r²SCAN+rVV10 predicts that monoclinic TlIn5Se7 (thallium indium selenide) [P21/m] has an average Bader volume per Tl atom of 28.3 Å^3, an average Bader volume per In atom of 19.0 Å^3 and an average Bader volume per Se atom of 30.7 Å^3.
r²SCAN gives rhombohedral AlO13Pb4Sb3 [R3m] an average Bader volume per Pb atom of 20.6 Å^3, an average Bader volume per Al atom of 3.5 Å^3, an average Bader volume per Sb atom of 8.9 Å^3 and an average Bader volume per O atom of 13.1 Å^3.
r²SCAN+rVV10 gives MnSb2Se4 [C2/m] an average Bader volume per Mn atom of 12.5 Å^3, an average Bader volume per Sb atom of 23.9 Å^3 and an average Bader volume per Se atom of 30.6 Å^3.
r²SCAN predicts that La3Ag9Al2 [Immm] has an average Bader volume per La atom of 23.3 Å^3, an average Bader volume per Ag atom of 22.7 Å^3 and an average Bader volume per Al atom of 15.3 Å^3.
r²SCAN gives monoclinic AlCuGe2S6 [C2/c] an average Bader volume per Cu atom of 14.2 Å^3, an average Bader volume per Al atom of 5.4 Å^3, an average Bader volume per Ge atom of 13.3 Å^3 and an average Bader volume per S atom of 29.2 Å^3.
r²SCAN predicts that orthorhombic HfNiP (hafnium nickel phosphide) [Pnma] has an average Bader volume per Hf atom of 12.8 Å^3, an average Bader volume per Ni atom of 11.7 Å^3 and an average Bader volume per P atom of 16.6 Å^3.
r²SCAN gives tetragonal Ca-Y-Ga compound CaYGa4 [I-4m2] an average Bader volume per Ca atom of 14.4 Å^3, an average Bader volume per Y atom of 17.5 Å^3 and an average Bader volume per Ga atom of 24.4 Å^3.
r²SCAN+rVV10 gives Sr2SiSe4 [Ama2] an average Bader volume per Sr atom of 20.1 Å^3, an average Bader volume per Si atom of 8.2 Å^3 and an average Bader volume per Se atom of 37.3 Å^3.